DFT results

DFT (r2SCAN) predicts that NaLiPbF₆ (#163) has a C11 of 69.6 GPa, a C12 of 31.3 GPa, a C13 of 23.1 GPa, a C33 of 38.1 GPa, a C44 of 21.4 GPa and a C15 of 4.2 GPa.